Relaxed structures from a DFT study of amorphous Ta36Ti54N10; melt-quenched

They can include metastable forms, forms that only their symmetry keeps from distorting, and reference structures, such as a clean host or a free molecule. Many lattices were held, and may come from another functional. Learned potentials proposed many of the starting structures, and made any amorphous part.

A cell of the glass (14 N, 50 Ta and 76 Ti atoms), relaxed in PBEsol with its volume free:
140
Lattice="13.0797 0 0 0 13.0797 0 0 0 13.0797" pbc="T T T"
Ti 8.567 9.958 0.304
Ta 1.985 6.752 0.5
Ti 8.139 6.01 0.648
Ta 6.789 12.128 0.625
Ti 1.452 1.308 0.682
Ta 2.749 9.689 0.684
N 12.373 1.621 0.781
Ti 13.023 8.816 0.916
Ta 10.212 1.698 1.049
Ti 4.019 4.557 1.082
Ti 1.463 4.175 1.151
Ta 10.597 4.801 1.505
Ta 10.363 7.71 1.514
Ti 5.247 1.487 1.655
Ta 4.33 7.696 1.713
Ti 7.401 3.437 1.945
Ti 10.923 10.635 1.871
Ti 5.389 10.187 2.028
Ti 12.633 13.02 1.962
N 9.208 9.381 2.17
Ti 7.425 8.24 2.281
Ti 3.441 12.547 2.283
Ta 12.561 2.84 2.475
Ta 13.051 6.128 2.454
Ti 1.099 10.875 2.546
Ta 5.97 5.761 2.683
Ta 8.394 11.222 2.888
Ta 7.739 0.867 3.038
Ti 2.287 2.077 3.003
Ti 1.976 8.285 3.122
N 6.119 2.328 3.228
Ta 8.54 5.769 3.303
Ti 10.43 0.25 3.374
Ta 9.757 3.082 3.407
Ta 2.985 5.913 3.394
Ti 12.313 8.751 3.498
Ti 4.452 3.643 3.782
Ta 5.846 11.861 3.801
Ta 10.949 6.492 4.145
Ti 9.65 8.911 4.141
Ti 3.505 10.358 4.127
Ta 1.113 4.161 4.334
Ti 5.123 8.016 4.306
N 3.877 12.448 4.276
Ti 5 1.204 4.557
Ti 12.251 11.655 4.58
Ti 1.868 12.578 4.584
Ti 12.653 1.516 4.757
Ta 7.119 3.217 4.806
Ti 11.589 4.103 5.134
Ti 0.939 9.742 5.202
Ti 0.537 6.813 5.289
Ti 7.287 9.917 5.29
Ta 7.805 7.276 5.455
Ti 9.739 11.532 5.495
Ti 9.409 1.787 5.587
Ti 5.752 5.465 5.558
Ta 2.543 2.157 5.844
Ti 9.021 4.661 5.875
N 0.74 11.566 6.026
Ti 7.44 12.754 5.954
Ta 2.944 8.2 6.118
Ta 2.892 5.177 6.232
Ta 11.777 8.644 6.307
Ti 4.12 12.547 6.298
Ta 4.955 10.09 6.587
N 9.335 0.093 6.701
N 4.38 1.384 6.665
Ti 4.839 3.313 6.786
Ti 0.259 3.041 6.853
N 8.077 10.793 6.917
Ti 0.956 0.14 7.122
Ta 10.402 6.438 7.067
N 1.718 6.805 7.054
Ti 9.45 9.132 7.132
Ti 11.258 0.558 7.206
Ta 5.379 7.554 7.181
Ti 2.229 10.738 7.275
Ti 12.3 11.106 7.375
Ti 10.907 3.407 7.679
Ta 0.191 5.554 7.727
N 1.59 1.973 7.85
Ti 7.308 3.686 7.777
Ta 6.053 1.211 8.033
Ta 7.608 6.425 8.125
Ti 0.904 8.365 8.243
Ti 9.293 11.723 8.174
Ti 8.888 1.4 8.262
Ti 3.28 1.191 8.46
N 11.321 5.298 8.533
Ta 7.22 9.302 8.476
Ti 6.518 11.815 8.474
N 12.613 12.818 8.52
Ti 5.082 5.174 8.67
Ti 2.931 6.613 8.736
Ti 2.244 3.741 8.8
Ta 4.028 9.256 8.957
Ti 3.853 11.94 9.185
Ti 0.179 1.501 9.359
Ti 9.519 4.705 9.386
Ti 11.549 9.599 9.372
Ti 11.832 6.949 9.714
Ti 9.21 7.683 9.655
Ta 0.719 11.646 9.865
Ti 11.084 12.46 9.903
Ta 4.778 2.905 10.02
Ta 12.254 4.176 10.043
Ti 5.684 7.54 10.157
Ti 7.533 2.674 10.261
Ta 9.108 10.356 10.586
Ta 8.126 13.036 10.578
Ta 1.17 5.908 10.66
Ta 10.292 1.922 10.79
Ta 7.196 5.363 10.763
Ti 5.386 0.494 10.899
N 12.514 2.403 11.045
Ti 6.254 10.806 10.98
Ta 2.388 0.431 11.125
Ti 3.035 10.542 11.097
Ta 3.771 5.079 11.307
Ti 0.651 8.809 11.3
Ta 3.275 7.795 11.449
Ti 1.496 3.115 11.486
Ti 10.131 5.84 11.802
Ti 7.845 8.011 11.841
Ti 10.677 8.417 11.851
N 7.995 11.445 12.04
Ta 12.495 0.578 12.065
Ti 11.71 10.736 12.105
Ta 9.019 3.629 12.517
Ti 3.797 2.182 12.617
Ta 6.024 3.709 12.661
Ta 12.503 6.339 12.737
Ti 5.398 9.338 12.694
Ti 12.164 3.376 12.799
Ta 5.663 6.545 12.811
Ta 1.145 11.55 12.816
Ti 4.144 12.145 12.841
Ti 7.469 1.475 12.932
Ta 9.759 12.446 12.865

A cell of the glass (14 N, 50 Ta and 76 Ti atoms), relaxed in PBEsol with its volume free:
140
Lattice="13.0886 0 0 0 13.0886 0 0 0 13.0886" pbc="T T T"
Ti 11.924 0.828 0.05
Ta 9.711 9.285 0.24
Ta 1.904 0.695 0.345
Ti 3.632 9.093 0.314
Ti 4.823 1.107 0.358
Ta 4.662 11.503 0.451
Ti 5.636 4.908 0.594
Ta 6.459 9.223 0.639
Ta 8.077 6.942 0.818
Ti 8.641 0.948 0.946
Ta 11.315 7.153 0.936
Ti 8.19 3.831 1.014
Ta 1.917 4.636 1.25
Ti 10.701 2.819 1.417
Ta 12.333 9.51 1.781
Ta 10.368 11.692 1.779
Ti 0.097 12.139 1.836
Ti 1.499 7.559 1.857
N 8.3 12.251 1.863
Ta 12.632 4.99 2.041
Ti 4.677 7.281 1.963
Ta 0.291 2.186 2.108
N 3.219 8.696 2.272
Ti 6.374 12.87 2.315
Ti 6.108 2.677 2.38
Ti 2.012 10.316 2.393
Ti 3.487 2.183 2.57
Ti 3.56 12.613 2.551
Ta 9.746 5.336 2.721
Ti 7.752 10.464 2.65
Ti 4.73 10.072 2.818
Ti 6.792 5.345 2.875
N 8.209 6.838 2.939
Ta 9.628 8.41 2.936
Ti 3.974 4.884 2.982
Ta 11.209 0.664 3.266
Ti 8.704 2.543 3.357
Ta 6.673 8.24 3.597
Ta 1.513 0.457 3.915
Ti 11.495 3.292 3.891
Ta 11.805 6.816 3.939
Ta 1.726 3.358 4.122
Ti 1.565 6.075 4.1
Ta 8.698 12.576 4.057
Ti 3.051 8.25 4.268
Ta 0.322 9.023 4.354
Ti 10.736 10.339 4.404
Ti 12.845 11.674 4.479
Ta 6.652 1.286 4.831
Ti 6.113 11.632 4.825
Ti 5.21 6.405 4.935
Ti 2.628 10.997 4.947
Ti 8.303 6.627 4.951
Ti 3.938 0.58 5.144
Ti 7.122 4.037 5.178
Ta 4.427 3.275 5.269
Ti 8.239 9.779 5.437
Ti 12.627 1.595 5.535
Ta 10.116 4.722 5.519
Ti 9.722 1.551 5.653
Ti 12.967 4.556 5.768
N 11.66 6.171 5.947
Ta 4.992 9.355 5.891
N 6.824 5.834 6.124
Ta 10.506 7.97 6.178
Ti 11.064 12.332 6.369
Ti 2.405 4.982 6.502
Ti 0.319 7.229 6.537
Ti 2.057 2.193 6.634
Ti 3.66 7.218 6.925
Ti 6.754 7.705 6.95
Ti 12.496 9.943 6.88
N 11.235 1.173 6.997
Ti 1.205 12.174 7.042
Ti 7.712 12.709 7.025
Ti 7.975 2.544 7.208
Ta 4.15 11.618 7.15
Ta 5.409 4.982 7.398
Ti 8.311 5.322 7.423
Ti 5.356 1.725 7.468
Ta 2.226 9.427 7.453
Ti 10.931 3.043 7.613
Ti 11.361 5.738 7.871
Ti 9.698 10.497 7.859
Ta 6.846 10.171 8.016
N 0.423 8.632 8.135
Ti 12.914 1.046 8.241
Ti 10.025 0.413 8.571
Ti 0.446 3.937 8.558
Ti 9.037 7.686 8.637
Ta 2.895 0.633 8.709
Ta 3.359 3.497 8.717
Ti 4.693 8.951 8.793
Ta 11.663 8.173 9.04
Ti 11.923 11.671 9.12
N 11.585 4.098 9.188
Ta 5.468 12.51 9.229
Ti 6.854 3.743 9.335
Ti 1.025 6.974 9.3
Ti 6.599 6.631 9.402
Ti 3.64 6.367 9.528
Ta 7.644 1.285 9.621
N 10.505 6.516 9.604
Ti 2.79 11.098 9.612
N 9.989 11.712 9.605
Ta 9.57 4.571 9.784
Ti 0.563 9.937 9.8
Ta 7.953 11.598 9.926
Ti 11.775 2.407 10.352
Ta 4.739 1.89 10.482
Ti 12.051 5.479 10.58
Ti 10.195 9.933 10.631
Ti 1.736 2 10.809
Ta 1.81 4.645 10.898
Ta 5 4.722 10.899
Ti 0.558 12.859 10.869
N 2.137 6.742 10.981
Ti 2.707 8.673 10.954
Ta 7.75 8.789 11.097
Ta 5.396 10.357 11.13
Ti 9.91 7.2 11.361
Ti 3.535 12.663 11.42
Ti 9.926 12.816 11.455
Ta 7.684 5.367 11.629
Ti 6.556 0.035 11.796
Ta 9.432 2.49 11.755
Ta 5.531 7.42 11.881
Ti 12.413 8.736 11.892
N 3.437 10.559 11.854
N 3.326 1.484 12.06
Ta 6.702 2.805 12.194
Ti 0.554 6.479 12.484
Ta 13.003 3.441 12.641
Ti 1.598 10.875 12.637
Ta 11.809 11.184 12.559
Ta 3.337 6.293 12.669
Ti 3.531 3.328 12.804
Ta 10.411 4.924 12.811
N 0.328 12.506 12.903
Ta 8.016 11.312 12.969

A cell of the glass (14 N, 50 Ta and 76 Ti atoms), relaxed in PBEsol with its volume free:
140
Lattice="13.064 0 0 0 13.064 0 0 0 13.064" pbc="T T T"
Ti 8.356 6.455 0.216
N 2.714 1.862 0.317
Ti 4.774 1.913 0.324
Ti 0.668 1.959 0.358
Ti 5.583 7.12 0.403
Ta 9.411 9.841 0.356
Ta 0.904 11.471 0.465
Ti 0.591 4.8 0.636
Ta 12.191 9.078 0.593
N 6.641 5.446 0.815
Ta 5.76 9.956 0.85
Ti 10.165 2.334 0.884
Ti 7.876 3.905 1.21
Ti 5.04 4.326 1.398
Ti 10.842 4.923 1.38
Ti 12.076 0.399 1.542
Ti 2.648 0.327 1.594
Ti 2.647 3.355 1.749
Ti 2.839 6.279 1.678
Ta 5.569 12.707 1.651
Ti 10.387 7.637 2.002
Ta 7.659 8.354 2.083
Ta 1.709 9.107 2.141
N 13.001 10.313 2.08
Ti 8.007 11.304 2.088
Ta 13.036 6.894 2.261
Ti 11.1 11.185 2.297
N 12.63 4.864 2.43
Ti 6.977 1.76 2.534
Ta 3.653 10.906 2.509
Ti 9.263 0.359 2.553
N 10.831 1.587 2.644
Ti 12.329 2.918 2.658
Ti 4.637 8.174 2.746
Ti 6.458 6.017 2.844
Ti 4.35 1.946 3.191
Ti 9.028 5.602 3.17
Ta 0.592 11.857 3.372
Ti 1.302 1.654 3.575
Ti 1.217 4.619 3.649
Ti 9.748 2.957 3.734
N 2.721 3.182 3.711
Ti 6.48 10.051 3.708
Ti 12.512 9.097 3.764
Ti 9.594 9.539 3.935
Ta 4.06 4.823 4.002
Ti 7.033 3.718 4.142
Ti 11.504 5.007 4.162
Ta 2.354 7.369 4.218
Ta 6.192 12.723 4.309
Ta 11.515 0.594 4.393
Ta 3.169 12.876 4.398
Ta 7.739 7.538 4.853
Ta 8.995 11.811 4.924
Ta 4.302 10.275 5.185
Ti 1.659 10.376 5.222
Ta 10.524 7.164 5.288
N 11.179 9.148 5.327
Ta 8.424 1.217 5.462
Ta 5.012 7.644 5.468
Ti 2.69 2.687 5.647
Ta 12.806 2.879 5.645
Ti 5.356 2.009 5.69
Ta 0.409 6.102 5.705
Ta 11.973 11.1 5.663
Ta 8.956 4.891 5.796
N 4.286 3.95 5.932
Ta 0.914 0.175 6.21
Ti 5.957 5.143 6.151
Ta 6.919 9.842 6.412
Ti 3.066 5.519 6.61
Ti 10.343 2.774 6.693
Ta 2.53 8.257 6.838
Ta 9.613 9.276 6.813
N 1.195 2.198 6.937
Ta 12.576 8.568 6.886
Ta 3.811 12.611 6.924
Ti 6.646 12.715 6.863
Ta 11.18 0.182 7.129
Ti 11.445 5.261 7.167
Ti 7.295 3.026 7.353
Ta 7.917 6.774 7.476
Ta 8.909 11.627 7.824
Ti 4.449 3.405 7.858
Ta 4.509 9.958 7.965
Ti 1.516 10.516 8.003
N 1.998 12.596 8.001
Ti 0.897 3.912 8.123
Ti 4.952 7.045 8.079
Ti 2.377 1.512 8.344
Ti 0.829 6.599 8.339
N 2.903 6.759 8.269
Ti 8.836 1.255 8.361
Ti 10.508 7.531 8.641
Ta 5.565 1.085 8.767
Ti 11.484 10.274 8.772
Ta 9.204 4.194 8.9
Ta 11.853 2.216 9.034
Ta 7.184 8.84 9.021
Ti 0.314 12.585 9.105
Ti 6.159 4.867 9.259
Ta 6.421 11.507 9.33
N 4.958 8.534 9.446
Ti 3.24 5.148 9.478
Ti 3.35 12.1 9.605
Ti 11.467 5.219 9.829
Ti 10.711 12.681 9.806
Ta 2.796 8.124 9.913
N 12.926 3.82 9.985
Ta 12.884 8.261 10.245
Ta 8.284 6.437 10.303
Ti 9.187 10.465 10.419
Ti 1.23 2.458 10.516
Ti 4.301 2.655 10.494
Ti 7.23 2.708 10.453
Ti 8.09 0.173 10.613
Ti 0.911 5.402 10.809
Ti 5.563 7.135 10.781
Ta 4.939 9.978 10.959
Ta 1.503 10.463 11.077
Ti 9.97 1.949 11.17
Ti 5.42 0.194 11.327
Ta 10.279 8.205 11.406
Ta 12.679 0.384 11.542
Ti 11.831 10.792 11.582
Ti 2.598 0.641 11.768
Ti 9.342 4.432 11.814
Ti 12.049 3.4 11.868
Ti 7.455 8.748 11.886
Ti 6.135 4.711 12.018
Ti 3.531 6.086 12.044
Ti 2.746 3.588 12.294
Ta 7.308 11.53 12.359
Ta 11.767 6.333 12.472
Ti 1.199 7.58 12.624
N 11.413 1.395 12.756
Ti 3.665 11.578 12.834
Ta 9.996 12.623 12.787
Ti 3.365 8.869 12.912
Ti 7.677 1.348 13.011
